Within DFT (r2SCAN), the (101) surface of ScTiAg4 (P4/mmm, no. 123) (12.8 Å thin film) is found to have a calculated E_gap of 0.00 eV.

Within DFT (LDA), BaRuRhP2 (I-4m2) is found to have an average DOS within approximately ±0.4 eV of the Fermi level of 0.415 states/eV per atom.

Ti4Ru5Al (P4/mmm, no. 123) was studied in hybrid DFT (HSE06), where its average DOS within approximately ±0.4 eV of the Fermi level equals 0.193 states/eV per atom, its Hill shear modulus equals 127.7 GPa, its Hill-averaged Young's modulus equals 325.5 GPa, its single-crystal elastic constant C11 equals 471.1 GPa, its single-crystal elastic constant C12 equals 128.8 GPa and its single-crystal elastic constant C13 equals 126.0 GPa.

S substituting for F in KF (Pm-3m) (1 in 16) was studied in WC, where its calculated width of the largest electronic gap close to EF equals 4.801 eV and its calculated HOMO-LUMO energy gap ΔEHL equals 0.000 eV. Experimentally, undoped KF (Fm-3m) has a band gap of 10.8 eV.

Within hybrid DFT (HSE06), Mg5Rh4In (P4/mmm, no. 123) (remark: doubtful: it includes the strain energy of another functional's geometry) is found to have a formation energy of -0.54 eV atom⁻¹.

Within DFT-PBEsol, Hf5Nb4C6 (P1, no. 1) is found to have a mean interatomic distance between niobium and its 3 nearest neighbouring atoms of 2.187 Å.

Within DFT (r2SCAN), the (11-20) surface of LaHfGe3 (P63/mmc) (6.4 Å film) is found to have an average DOS within approximately ±0.2 eV of the Fermi level of 0.552 states/eV per atom.

Within DFT (r2SCAN), the (100) surface of Sc4GeO8 (C2/m, no. 12) (10.1 Å thin film) is found to have an E_vac − E_CBM of 4.19 eV.

The (001) surface of Zr2RhAu6 (C2/m, no. 12) (12.5 Å thin film) was studied in r2SCAN+rVV10 (remark: doubtful: it includes the strain energy of another functional's geometry), where its γ_surf equals 1.84 J m⁻².

The (100) surface of Rh5Al (Cmmm, no. 65) (11.3 Å thin film) was studied in DFT (r2SCAN), where its γ_surf equals 2.46 J m⁻².

The (100) surface of CsCuF3 (I4/mcm, no. 140) (9.7 Å thin film) was studied in hybrid DFT (HSE06), where its calculated E_gap equals 0.00 eV.

The As_Se defect (6-fold site) in scandium(III) selenide (R-3m, no. 166) (1 out of 21) was studied in rVV10, where its substitutional energy equals 1.78 eV.

Within PET-MAD-S 1.6 (machine-learned potential), the (010) surface of CsRb4Br5 (Immm, no. 71) (10.4 Å thin film) is found to have a γ_surf of 0.12 J m⁻².

Cu2ZnCdGa2S6 (P1, no. 1) was studied in DFT-PBEsol, where its incompressibility equals 79 GPa.

Within optB88-vdW, the (010) surface of Ca2Cu2Ga (C2/c) (11.1 Å film) is found to have a work function Φ of 2.53 eV.

The (010) surface of TaNbO5 (P21/m, no. 11) (3.8 Å thin film) was studied in DFT-PBEsol, where its E_vac − E_CBM equals 4.01 eV.